Compound & Symmetry & System & Method & Remark & Result \\
\hline
CuP4Se3Cl & P21/c & - & HSE06 & - & calculated Eg (monolayer) 2.78 eV \\
β-PbO & Pbcm & S on O's site & r²SCAN+rVV10 with HSE06 band edges & further charges may be stable & (4+/2+) charge transition level above the VBM 0.45 eV; (4+/2+) charge transition level below the CBM 2.51 eV; (2+/0) charge transition level above the VBM 0.88 eV; (2+/0) charge transition level below the CBM 2.08 eV \\
β-Ga2O3 & C2/m & Mg on Ga's site next to Sn on Ga's site & r²SCAN & - & binding energy (Mg_{Ga} (q = 0) + Sn_{Ga} (q = +1) ⇌ (Mg_{Ga}-Sn_{Ga}) (q = +1), energy cost of separating the pair) 0.17 eV; binding energy (Mg_{Ga} (q = -1) + Sn_{Ga} (q = +1) ⇌ (Mg_{Ga}-Sn_{Ga}) (q = 0), energy cost of separating the pair) 0.47 eV \\
CaTiN2 & Pmmn & (100) face, top layer CaTiN2, then CaTiN2, from the bulk band edges & HSE06 & - & E_vac − E_VBM 4.08 eV \\
zinc-blende GaAs & - & Sn dopant on a Ga site paired with a S dopant on an As site & r²SCAN & - & metastable (2+/1+) charge transition level above the VBM 0.64 eV; metastable (1+/0) charge transition level above the VBM 0.66 eV \\
Zr3Sb & I-4 & (101) face, top layer ZrSb, then Zr & r²SCAN & - & workfunction 3.85 eV \\
fct CoPt & - & titanium dissolved at low concentration & r²SCAN & it replaces Co; with a chemical potential of -0.1 eV for the replaced atom & impurity solution energy relative to its pure element -2.61 eV \\
Mn2Au & I4/mmm & (001) face, top layer Mn, then Au & r²SCAN & - & mean tensile surface stress (τ11 + τ22)/2 0.4 N/m \\
AgPtF6 & P-1 & (112) surface, ending in F over F and 4 F, from the bulk band edges & r²SCAN & - & CBM depth below vacuum 7.98 eV \\
double perovskite Sr2MgMoO6 & I4/m & Pr dopant on a Sr site & r²SCAN with HSE06 band edges & further charges may be stable; Its formation energy is below zero at every Fermi level, so either the crystal takes up this defect in bulk, or a competing phase that would limit it isn't listed; 4f levels left out & (1+/0) charge transition level above the VBM 2.94 eV; (1+/0) charge transition level below the CBM 0.60 eV \\
RbLi6(BO3)2F & Pnma & (010) surface, ending in Li over O, from the bulk band edges & r²SCAN & - & CBM depth below vacuum 0.09 eV \\
Cd5SeS4 & R3m & In on Cd's site, site 3a at 0 0 0 & r²SCAN+rVV10 with HSE06 band edges & - & (1+/0) charge transition level above the VBM 1.69 eV; (1+/0) charge transition level below the CBM 0.02 eV \\